DFT (PBEsol) predicts that Li substituting for Cu (LiCu) in In$_2$Cu$_2$Sb in C2/m (site fraction 1/12) has a DOS within ~0.4 eV of E$_F$ of 0.355 states/eV per atom. DFT (PBEsol) gives Fe substituting for Ru (FeRu) in Ru$_2$YbGe$_2$ in I4/mmm (site fraction 1/10) (remark: doubtful) a DOS within ~0.4 eV of E$_F$ of 3.089 states/eV per atom and a M$_{tot}$ per cell of 2.224 Bohr magnetons. v2-sregTM predicts that Pt$_3$CoFe$_2$ in P4/mmm has a DOS within ~0.4 eV of E$_F$ of 0.757 states/eV per atom, a spin polarisation near the Fermi level of -48.84 % and a maximum atom-resolved spin moment of 3.003 Bohr magnetons. N12 predicts that a neutral W vacancy (site 1 of 2) in TiTa3W2N6 in P3m1 (48-atom cell) has a DOS within ~0.4 eV of E$_F$ of 0.320 states/eV per atom, a M$_{tot}$ per cell of 0.004 Bohr magnetons and a maximum atom-resolved spin moment of 0.001 Bohr magnetons. GFN1-xTB (tight binding) gives a neutral H interstitial defect (H$_{\mathrm{i}}$) in Mo$_2$WNbSe$_8$ in Cm (cell size N$_{atoms}$ = 24) a DOS within ~0.4 eV of E$_F$ of 0.619 states/eV per atom. DFT (PBEsol) gives neutral antisite Sc on the Pd sublattice (ScPd) (site 3 of 4) in Ag$_2$Pd$_9$Sc in P4/mmm (cell size N$_{atoms}$ = 24) a DOS within ~0.4 eV of E$_F$ of 0.704 states/eV per atom. HISS predicts that Ag substituting for Fe (AgFe) in tetragonal Fe$_2$B in I4/mcm (site fraction 1/16) has a DOS within ~0.4 eV of E$_F$ of 0.243 states/eV per atom, a spin polarisation near the Fermi level of -2.22 %, a M$_{tot}$ per cell of 39.29 Bohr magnetons and a maximum atom-resolved spin moment of 3.001 Bohr magnetons. HSE06 hybrid DFT gives Hf substituting for Ti (HfTi) in Cu$_4$PtTi in F$\bar{4}$3m (site fraction 1/4) a DOS within ~0.4 eV of E$_F$ of 0.312 states/eV per atom. rev-vdW-DF2 predicts that Cd substituting for In in Mg6PtIn2 in P31m (1 in 12) has a DOS within ~0.4 eV of E$_F$ of 0.344 states/eV per atom. r2SCAN meta-GGA gives Pb substituting for Ga (PbGa) (3-fold site) in Ga$_5$InSr$_3$Ba$_2$ in P$\bar{6}$m2 (site fraction 1/20) a DOS within ~0.4 eV of E$_F$ of 0.553 states/eV per atom. r2SCAN meta-GGA gives Al$_2$W$_3$Zr$_3$C$_4$ in P3m1 a DOS within ~0.4 eV of E$_F$ of 0.404 states/eV per atom. optB88-vdW gives La substituting for Nb in δ′-NbN in P63/mmc (1 in 18) a DOS within ~0.4 eV of E$_F$ of 0.273 states/eV per atom. HISS gives Co$_3$CrTa$_2$ in R$\bar{3}$m a DOS within ~0.4 eV of E$_F$ of 0.453 states/eV per atom. r2SCAN meta-GGA predicts that neutral antisite Ni on the Pt sublattice (NiPt) in Ni$_8$PdPtFe$_2$ in P4/mmm (cell size N$_{atoms}$ = 48) has a DOS within ~0.4 eV of E$_F$ of 0.791 states/eV per atom, a spin polarisation near the Fermi level of -59.01 %, a M$_{tot}$ per cell of 50.55 Bohr magnetons and a maximum atom-resolved spin moment of 3.216 Bohr magnetons. r2SCAN meta-GGA gives Co$_5$Rh$_3$ in P2/m a DOS within ~0.4 eV of E$_F$ of 0.946 states/eV per atom, a spin polarisation near the Fermi level of -59.39 % and a maximum atom-resolved spin moment of 2.128 Bohr magnetons. r2SCAN meta-GGA gives K substituting for Ti in Ti3Sn in Pm-3m (1 in 24) a DOS within ~0.4 eV of E$_F$ of 1.296 states/eV per atom. vdW-DF3-opt1 predicts that hP12-WB$_2$ in P6$_3$/mmc has a DOS within ~0.4 eV of E$_F$ of 0.271 states/eV per atom. r2SCAN-L predicts that In substituting for Ta (InTa) in 1T-TaS$_2$ (site fraction 1/9) has a DOS within ~0.4 eV of E$_F$ of 0.448 states/eV per atom. HSE06 hybrid DFT predicts that Zn substituting for Al (ZnAl) (next to 6 Al, 5 Pt and 2 Rh) in Al$_4$Pt$_3$Rh in R3 (site fraction 1/16) has a DOS within ~0.4 eV of E$_F$ of 0.369 states/eV per atom. HSE06 hybrid DFT gives the neutral Y vacancy (VY) in InNi$_4$Y in F$\bar{4}$3m (cell size N$_{atoms}$ = 24) a DOS within ~0.4 eV of E$_F$ of 0.499 states/eV per atom. r2SCAN meta-GGA gives the neutral Be vacancy (VBe) (site 2 of 2) in RuBe$_2$ in P6$_3$/mmc (cell size N$_{atoms}$ = 36) a DOS within ~0.4 eV of E$_F$ of 0.607 states/eV per atom. r2SCAN+SOC gives AlBa$_2$ in I4/mmm a DOS within ~0.4 eV of E$_F$ of 0.833 states/eV per atom. DFT-LDA predicts that Pd substituting for Cu (PdCu) in Sn$_3$CuAuCo in P$\bar{3}$m1 (site fraction 1/6) has a DOS within ~0.4 eV of E$_F$ of 0.530 states/eV per atom. MS1 predicts that neutral interstitial Y (Y$_{\mathrm{i}}$) in B1 YP (cell size N$_{atoms}$ = 32) has a DOS within ~0.4 eV of E$_F$ of 0.213 states/eV per atom.